Task: estimate the PBEsol on HSE06 geometries result for a Tc-for-Sn substitution in rutile tin dioxide (P4₂/mnm, No. 136) (charge +1, spin 1, about C2h symmetry, nucleus: Sn with 6 O at 2.05 to 2.14 Å, 3.73 Å from the atom with the most spin, mean of 4 alike) (remark: the isotropic part lacks core polarization).
Answer: Fermi contact term of the ¹¹⁹Sn hyperfine interaction -79.6 MHz and A_dip(¹¹⁹Sn) (A∥ = A_iso + 2A_dip) -3.18 MHz

Task: estimate the r2SCAN result for a suspended (112)-oriented film, 0.94 nm in thickness, of Al₃Hf (I4/mmm, No. 139) (D0₂₂ structure, 4 atomic layers, 300 K, current along [11̄0]) (remark: not checked against measurements).
Answer: width-normalised ballistic conductance for a chemical potential shift of -0.2 eV 4.64 G₀/nm, width-normalised ballistic conductance for a chemical potential shift of -0.1 eV 4.91 G₀/nm, width-normalised ballistic conductance for a chemical potential shift of +0.1 eV 4.46 G₀/nm and width-normalised ballistic conductance for a chemical potential shift of +0.2 eV 4.44 G₀/nm

Q: What does r2SCAN+rVV10 give for one H2O molecule in amorphous GeSe (at one cell's bottleneck, centred 2.07 Å from the nearest atom of the undisturbed glass, closest contact H to Se 2.00 Å) (remark: not checked against measurements; a learned potential made the glass; bonds of the glass change; what the saddle joins is unconfirmed; the barrier is only a lower bound for its path; a lower path may be missing)?
A: The E_TS − E_gas for permeation (TS: highest point of the easiest path through the glass, gas: free-gas reference state) is 0.92 eV, the diffusion barrier (highest point on the lowest-barrier path through the glass, relative to the lowest-energy site) is 1.41 eV and the zero-point energy correction to the permeation barrier is 0.05 eV.

Q: What does RPBE on rescaled rev-vdW-DF2 geometries give for S in-diffusion at Si-terminated IrSi(011) (b < a < c, S coverage 1.3 nm⁻², from the lowest-energy adsorption site to the lowest-energy site at depth ≤ 2.15 Å) (remark: not checked against measurements; a whole plane shifted sideways, so it may depend on the slab's size; a lower route may have been missed; the saddle leads to a state with a displaced host atom)?
A: The overall activation barrier E_a (not ZPE-corrected) is 4.28 eV.

Task: estimate the RPBE on r2SCAN+rVV10 geometries result for the TiN/o-Hf₀.₅Zr₀.₅O₂/TiN stack in short circuit ((001)-oriented Pca2_1 film, Ti-terminated (111) electrodes) (8 cation planes thick, ordered alloy, rock-salt TiN strained to fit the film, abrupt single-domain model, polarization counted from cubic fluorite, with La in place of all the outermost cations and 1/2 O removed for each outermost cation at its top interface, polarized toward the top interface) (remark: the same calculation in HSE06 missed its lab check; sensitive to spin).
Answer: n-type Schottky barrier with polarisation pointing away from the interface 0.79 eV, electron barrier height for polarization directed toward the interface 0.87 eV, Schottky barrier for holes Φ_Bp (P away from the contact) 3.36 eV and depth of the valence-band maximum below the electrode Fermi level (P toward the interface) 3.28 eV

Q: What does r2SCAN give for an extra N atom in amorphous Mo2C (in one cell, at the most stable site, with nearby atoms Mo 1.98, Mo 2.00, Mo 2.10, Mo 2.11, Mo 2.20 Å away) (remark: a learned potential made the glass)?
A: The lowest of the three N vibrational frequencies with host atoms fixed is 525 cm⁻¹, the frequency of the second-lowest of the three nitrogen vibrational modes with the host held fixed is 566 cm⁻¹ and the nitrogen vibrational wavenumber in the fixed host (highest of three modes) is 686 cm⁻¹.

Task: estimate the r2SCAN result for an O atom (bonded to 2 In, 1 Ga and 1 Zn; 3.25 Å from the defect) at an O vacancy holding one H (charge +1; as H on metal; the missing O was bonded to 2 In and 2 Zn; nearest metals Zn at 1.7 Å, Zn at 1.8 Å, In at 2.5 Å, In at 2.7 Å and Zn at 3.6 Å) in amorphous oxide with a metal composition of In:Ga:Zn = 3:1:1 (remark: such values missed their lab check; a learned potential made the glass).
Answer: nuclear quadrupole coupling constant C_Q of ¹⁷O 2.69 MHz and η_Q 0.84

Q: What does LAK on r2SCAN geometries give for ZnTe (F-43m) with Al on 3.12% of the Zn sites (5.6×10²⁰ cm⁻³) (periodic array of neutral dopants, at the undoped r2SCAN+rVV10 lattice, no spin-orbit coupling) (remark: not checked against measurements)?
A: The Fermi velocity relative to that of the undoped band, corrected for supercell zone folding is 0.98, the spectral weight of the unfolded band at the Fermi surface is 97 %, the site-projected band weight on Al (Fermi surface) is 8.2 % and the replaced-atom character of the undoped band at the Fermi surface is 1.7 %.

Task: estimate the r2SCAN+rVV10 result for an antiparallel bilayer of MgBr2 on ZrSe2 in AbC BaC stacking (sites lettered from the bottom, anions in capitals, strained to a common lattice) (remark: not checked against measurements).
Answer: absolute Γ-point VBM position (referenced to the vacuum above) -5.940 eV, contribution of layer 1 from the bottom to the valence band maximum 100 %, contribution of layer 2 from the bottom to the valence band maximum 0.00 %, vacuum-aligned CBM at M (top-side vacuum reference) -5.075 eV, contribution of layer 1 from the bottom to the conduction band minimum 100 % and contribution of layer 2 from the bottom to the conduction band minimum 0.00 %

Task: estimate the ωB97X-D3(BJ) result for the reactant complex of the gas-phase protolysis ScBr3 + H2O2 → Sc(OOH)Br2 + HBr (singlet).
Answer: d(Sc–Br) for the bond broken by the reaction 2.46 Å, Mayer bond order of the Sc–Br bond broken in the reaction 0.95, d(H–O) for the bond broken by the reaction 0.99 Å, Mayer bond order of the H–O bond broken in the reaction 0.92, d(Sc–O) for the bond formed by the reaction 2.18 Å and Mayer bond order (MBO) of the Sc–O bond created during the reaction 0.39

Q: What does HSE06 give for Mn on Ga's site next to a vacancy of N in wurtzite GaN (P63mc) (charge +2, spin 3/2, about Cs symmetry, nucleus: Mn with 3 N at 1.90 to 1.91 Å, part of the defect and with the most spin) (remark: not checked against measurements; may be spin-contaminated)?
A: The e²Qq/h (⁵⁵Mn) is -84.2 MHz and the quadrupolar asymmetry parameter η_Q is 0.76.

Task: estimate the r2SCAN on r2SCAN+rVV10 geometries result for the reaction La-O + HCl → La-Cl + H-O of one molecule with one La-O bond in amorphous LaAlO3 (at one 2.6 Å bond picked for a low product, with the attacked La bonded to 7 O, and the leaving O to 4 La at angles of 97°, 113° and 126° to the bond) (remark: the same calculation in r2SCAN+rVV10 missed its lab check on reaction energies; a learned potential made the glass; other bonds change too; the search is unsure in glasses with a metal; the molecule falls apart with no barrier).
Answer: E(product) − E(empty glass) − E(free molecule) -1.22 eV

Task: estimate the RPBE on r2SCAN geometries result for the recoil ejection of GaCl from the surface of a-InGaZnO₄, initially bare, after adding HCl at 7.7 nm⁻² (kick along the outward normal to the group GaCl as a whole with ligands that it shared with its neighbours, which has 3 Ga-O, 1 Ga-Cl and 1 Cl-Zn bonds to the surface and whose Ga lies 4.11 Å below the highest atom, 1.16 nm² cell at 0 K) (remark: not checked against measurements; a learned potential made the glass).
Answer: energy to remove a neutral GaCl fragment to infinity without any relaxation 6.67 eV

Q: What does optB88-vdW//rev-vdW-DF2 give for SiBrCH₃(ads) → CH₃(ads) + SiBr(ads) on ZrSi₂(021) (Si termination, axis order c < a < b) (remark: not checked against measurements)?
A: The reaction energy with each species adsorbed separately is -0.46 eV.

Task: estimate the HSE06 result for a Mn-for-Mg substitution in magnesium oxide (MgO) (charge +2, spin 3/2, about Oh symmetry, nucleus: O with 1 Mn at 1.93 Å and 5 Mg at 2.13 to 2.34 Å, 1.93 Å from the atom with the most spin, mean of 6 alike).
Answer: principal component of A(¹⁷O) with the smallest absolute value -4.11 MHz, principal component of A(¹⁷O) with the second-largest magnitude -4.11 MHz, largest-magnitude principal value of the ¹⁷O hyperfine tensor 6.66 MHz and core contribution to the ¹⁷O Fermi contact term -0.48 MHz

Q: What does binary-encounter-Bethe (BEB) theory on G0W0 levels//ωB97X-D3(BJ) give for gaseous GeCl2(NH2) (name: amidodichlorogermanium) (remark: not checked against measurements)?
A: The total EI cross section (70 eV) is 13.1 Å², the total EI cross section (100 eV) is 12.4 Å², the total EI cross section (200 eV) is 9.53 Å², the total EI cross section (500 eV) is 5.43 Å² and the total EI cross section (1000 eV) is 3.25 Å².

Task: estimate the r2SCAN result for GaAs (F-43m) with Hf on 3.12% of the Ga sites (6.9×10²⁰ cm⁻³) (periodic array of neutral dopants, at the undoped r2SCAN lattice, no spin-orbit coupling) (remark: not checked against measurements; dopant states pin the Fermi level, so the carrier count is an estimate).
Answer: centroid of the second-lowest majority-spin Hf d band in the conduction band, measured from the valence band maximum 2.07 eV, bottom of the second-lowest majority-spin Hf d level in the conduction band above the valence band edge 1.76 eV, E_top of the second-lowest majority-spin Hf d conduction-band level − E_VBM 2.23 eV, occupation of the second-lowest Hf-d state within the conduction band (majority-spin channel) 0.0 % and Hf character of the second-lowest majority-spin Hf d resonance in the conduction band 29 %

Task: estimate the HSE06 ΔSCF result for a Ge atom (bonded to 3 Ge at 2.49 to 2.50 Å; 3.9 Å from the defect's centre; 0.6 Å into the Ge from the interface) at interstitial H (charge -1; 2.6 Å into the amorphous GeO2 from the interface) in a stack of GeO₂ on (001)-oriented Ge (remark: atoms' shifts narrowly missed their lab check; one small model of the interface; atoms move off their sites; the H stays a proton, with its electrons on the stack's own atoms).
Answer: Ge 2p binding energy shift with respect to the average in the interior of defect-free germanium -1.08 eV

Q: What does r2SCAN give for a Ta-for-Ga substitution in β-gallium oxide (C2/m, No. 12) (at the Ga site with 6 O neighbors (average distance 2.00 Å), spin moment 0 μB in the +2 charge state and 1 μB in the +1 charge state) (remark: one charge would lose its carrier to a band; the host also self-traps holes; such barriers missed their lab check, and real ones can be far lower)?
A: The classical barrier for hole capture at charge state +1 (configuration-coordinate diagram) is 1.15 eV.

Task: estimate the harmonic transition-state theory on optB88-vdW//rev-vdW-DF2 result for MoO₂Cl₂* + B* → MoO₂Cl* + BCl* on Mo(110) (23.2 B/nm² precoverage) (surface cell area 1.12 nm²) (remark: the same calculation in rev-vdW-DF2 missed its lab check on clean surfaces' barriers; the barrier may be far too high, as the path may not begin at the reactant's lowest pose; may be too fast, as any rise to the separated fragments isn't counted).
Answer: log10 of the site-normalized forward rate constant in s⁻¹ at unit coverages, 200 °C 0.7, log10 of the site-normalized forward rate constant in s⁻¹ at unit coverages, 300 °C 2.7 and log10 of the site-normalized forward rate constant in s⁻¹ at unit coverages, 400 °C 4.2

Q: What does r2SCAN+rVV10 with HSE06 band edges give for Be on Bi's site in rhombohedral Bi2Se3 (R-3m) (with the pure elements as reservoirs) (remark: not checked against measurements)?
A: The defect formation energy E^f for a mid-gap Fermi level is 0.20 eV and the favored charge state for the Fermi level at the gap center is -1 e.

Task: estimate the r2SCAN+rVV10 result for acetic acid adsorbed on Si(111), with one F on each top Si atom (undissociated, 0.87 molecules/nm²) (remark: an idealized termination).
Answer: slab deformation energy 0.29 eV, adsorbate strain energy (distortion/interaction analysis) 0.05 eV, interaction energy of the deformed adsorbate and surface -0.96 eV and adsorption energy contribution from nonlocal vdW correlation -0.26 eV

Q: What does PBEsol give for magnesium and hafnium co-doped Al₀.₇₅Sc₀.₂₅N, rocksalt phase, at 4.17% and 4.17% of the cation sites, respectively (stress-free, Al₃₂Sc₁₂Hf₂Mg₂N₄₈ SQS supercell, one configuration) (remark: the same calculation in r2SCAN+rVV10 missed its lab check)?
A: The ΔE vs. wurtzite (B4) is 43.1 meV per formula unit.

Task: estimate the harmonic transition-state theory on r2SCAN+rVV10//rev-vdW-DF2 result for the reaction Si2Cl6* → 2 SiCl3* on Si-terminated NiSi2(111) precovered with 15.6 Ni per nm² (1.15 nm² cell) (remark: the same calculation in rev-vdW-DF2 missed its lab check on clean surfaces' barriers; only an estimate, as no saddle converged; further bonds break past the saddle).
Answer: log10 of the forward rate coefficient in s⁻¹ at 200 °C 9.8, log10 of the forward rate coefficient in s⁻¹ at 300 °C 10.2, log10 of the forward rate coefficient in s⁻¹ at 400 °C 10.5, log10 of the reverse rate coefficient in s⁻¹ per surface site at 300 °C, for unit coverages of the reacting species -11.8 and common logarithm of the reaction probability per molecule striking the surface from the gas at 300 °C 0.0